{"formula": "ordered Hf₀.₅Zr₀.₅O₂", "sg": "P4̄m2", "case": "20 GPa", "xc": "GW (G₀W₀@LDA)", "computed Eg (direct) [eV]": 6.266}